According to r²SCAN, a defect pair of a hydrogen interstitial defect and a tungsten substitutional on hafnium (H_i–W_Hf) in baddeleyite-type hafnium oxide (net spin 1 μB at charge +2 and 2 μB at charge +1, in a metastable form at charge +1) (remark: the spin is unsure; the pair isn't bound at some charges; the host also self-traps holes; from an extrapolated curve; such barriers missed their lab check, and real ones can be far lower) has a hole capture barrier Eb (classical, CCD, initial charge state q = +1) of 0.85 eV.

At the r2SCAN+rVV10 level, the band of the Si-O stretch of OH bonded to Hf and Si (one mode per cell) at the reacting site after the step Hf-O-H* + HfCl4 → Hf-O-HfCl3* + HCl (earlier: HfCl4 binds at O-H and loses Cl as HCl, then H2O replaces the grafted group's Cl with OH, releasing HCl (three times)) on α-cristobalite SiO2(101) with 4.9 single silanols per nm² (1.6 nm² cell) (remark: such values missed their lab check in r2SCAN+rVV10; the product may have lower forms; less sure, as it couples to atoms that were held) shows a harm. freq. of 819 1/cm and a vibrational wavenumber in the harmonic approximation with hydrogen exchanged for deuterium of 792 1/cm.